Simulation summary

single Sn atom adsorbed on clean TaC(100), not reacted with the substrate by RPBE (remark: the same calculation in r2SCAN+rVV10 missed its lab check) => binding energy against the free atom (positive if bound) 2.86 eV
single Zn adatom on the bare wurtzite ZnO(10-10) surface, not reacted with the substrate by DFT-PBEsol (remark: the same calculation in r2SCAN+rVV10 missed its lab check) => binding energy against the free atom (positive if bound) 0.91 eV
single Ag adatom on θ-TaN(0001) carrying a complete NH layer on the next N sites, not reacted with the substrate by r²SCAN+rVV10 (remark: this method missed its lab check; the program warned about an electronic state; the slab's magnetism may be an artefact; an idealized termination) => binding energy against the free atom (positive if bound) 0.62 eV
single Ti adatom on β-Si3N4(10-10) with 4.5 NH2 and 4.5 NH per nm², not reacted with the substrate by HSE06+D3(BJ)//r²SCAN+rVV10 (remark: the same calculation in r2SCAN+rVV10 missed its lab check; may include a change of the surface itself) => binding energy against the free atom (positive if bound) 1.46 eV
a single W adatom on bare monoclinic WO3(001), unreacted with the surface by r²SCAN+rVV10 (remark: this method missed its lab check; may include a change of the surface itself; an atom lies within the surface; rests on an intact structure that is metastable against reacting with the surface) => binding energy against the free atom (positive if bound) 6.52 eV